First-principles data

According to DFT (r2SCAN), the neutral K vacancy in K2AgCoH6 (P-3m1) (30 atoms per supercell, pure elements as reference) has a formation energy E_f of 3.04 eV.
According to r²SCAN+D3(BJ), a Ga dopant on a Ge site in KGeCl3 (P21/m) (1-in-6 replacement) (remark: doubtful: it includes the strain energy of another functional's geometry) has a substitutional energy of 0.08 eV.
At the SevenNet-l3i5 (machine-learned potential) level, the (010) surface plane of TiCoNi4Al4 (Cm) (8.1 Å thick) shows a surface energy of 1.62 J/m².
According to r²SCAN+SOC, Sn2HgBi2 (P4/mbm) has a mean atomic volume of 30.7 A^3/atom.
According to hybrid DFT (HSE06), BaCaCuBiO5 (P4mm) has a max. atomic spin moment m_s of 0.725 μB.
At the DFT-PBEsol level, the (001) surface plane of Ba2PdO3 (Immm) (13.2 Å thick) shows an EA of 2.27 eV.
According to r²SCAN+SOC, a neutral Ru antisite on the Mo site (next to 8 Mo) in Mo8Ru (I4/mmm) (27-site supercell) has a density of states within about 0.4 eV of the Fermi energy of 0.863 states/eV per atom.
According to DFT-PBEsol, Zn substituting for Ga in YPd3Ga4 (P4/mmm) (1 in 16) has a substitutional energy of 0.37 eV.